Calculated properties

When the band of the antisymmetric N-H stretch of NH2 bonded to Hf (one mode per cell) at the reacting site after the step O-HfCl3* + NH3 → O-HfCl2(NH2)* + HCl (earlier: HfCl4 binds at O-H and loses Cl as HCl) on low-cristobalite SiO2(101) (single-silanol coverage: 4.9 nm⁻²) (cell area 1.6 nm²) is calculated with rev-vdW-DF2 (remark: not checked against measurements; the product may have lower forms), the infrared intensity (per cell, field normal to the surface) is 7.9 km/mol.

When the band of the Si-H stretch of SiH bonded to two Cl and Si (one mode per cell) at the reacting site after the step SiH2Cl2(g) → SiHCl2* + H* (at two bonded surface atoms (bare Si and bare Si)) on Si(110) surface with all other sites capped by H (cell area 1.3 nm²) is calculated with r²SCAN+rVV10 (remark: not checked against measurements; this method's intensities are noisy on Si and Ge, and weak ones by twofold or more; the product may have lower forms), the infrared intensity (per cell, field normal to the surface) is 0.0 km/mol.

We ran rev-vdW-DF2 on the band of the scissor of NH2 bonded to Si (5 modes per cell) on amorphous Si3N4 with 4.3 NH2 and 4.3 NH per nm² (1.2 nm² cell) (remark: not checked against measurements; one small patch, and a learned potential made the glass) and found that its infrared intensity (per cell, field normal to the surface) is 110 km/mol.

We ran rev-vdW-DF2 on the band of the O-H stretch of hydrogen-bonded OH bonded to two Al (one mode per cell) at the reacting site after the step O-HfCl3* + H2O → O-HfCl2(OH)* + HCl (earlier: HfCl4 binds at O-H and loses Cl as HCl) on hydroxylated alpha-Al2O3 (0001) carrying 15.3 × 10¹⁴ bridging OH/cm² (cell area 1.4 nm²) (remark: not checked against measurements; the product may have lower forms) and found that its infrared intensity (per cell, field normal to the surface) is 83 km/mol.